DFT results

* Mg-substituted polar orthorhombic ZrO2 with Mg on 3.12% of cation sites and 1.56% of the O sites vacant to compensate it, on a (111) polar-phase template at -1% epitaxial strain, in its own energetically favored orientation, one Zr31MgO63 quasirandom configuration: HSE06 on r2SCAN+rVV10 geometries (remark: not checked against measurements) total energy relative to the ferroelectric orthorhombic (Pca2_1) film 0.0 meV per formula unit
* asymmetric 52.2° grain boundary (5 -11 3)/(-5 -9 7) (Σ31) in CsCl-type IrAl: PBEsol + Landauer transport (remark: the same calculation in r2SCAN missed its lab check on pure metals' clean boundaries; may depend on the cell's size; a form of nearly equal energy has another resistance; may not be converged) RA 8.99 fΩ m², mean electron reflection probability for incidence from the (5 -11 3) grain 74.8 %, mean electron reflection probability for incidence from the (-5 -9 7) grain 74.3 %, Landauer conductance per unit cross-sectional area 0.08289 ×10¹⁵ S/m²